{"compound": "α-Ga2O3 (R-3c) with Mo on 6.25% of the Ga sites (2.6×10²¹ cm⁻³)", "system": "periodic array of neutral dopants, at the undoped r2SCAN lattice, no spin-orbit coupling", "method": "LAK on r²SCAN geometries", "remark": "not checked against measurements; other states lie between the host-like edges", "calculated ΔEg on doping (host-like band edges) [eV]": 0.292}